compound & space group & method & result \\
\hline
tetragonal MgPd$_2$ & I4/mmm & DFT (r2SCAN) & average atomic basin volume of magnesium from Bader analysis 5.3 Å^3; average atomic basin volume of palladium from Bader analysis 20.3 Å^3 \\
tetragonal In$_5$I$_4$Cl & I4 & r2SCAN+rVV10 & average atomic basin volume of indium from Bader analysis 30.7 Å^3; average atomic basin volume of iodine from Bader analysis 45.7 Å^3; average atomic basin volume of chlorine from Bader analysis 29.1 Å^3 \\
cubic Cs$_2$NaTlBr$_6$ & Fm-3m & r2SCAN+rVV10 & average atomic basin volume of cesium from Bader analysis 40.5 Å^3; average atomic basin volume of sodium from Bader analysis 8.9 Å^3; average atomic basin volume of thallium from Bader analysis 18.8 Å^3; average atomic basin volume of bromine from Bader analysis 39.8 Å^3 \\
orthorhombic Sr$_6$Cu$_2$In & Immm & DFT (r2SCAN) & average atomic basin volume of strontium from Bader analysis 27.6 Å^3; average atomic basin volume of copper from Bader analysis 39.0 Å^3; average atomic basin volume of indium from Bader analysis 69.8 Å^3 \\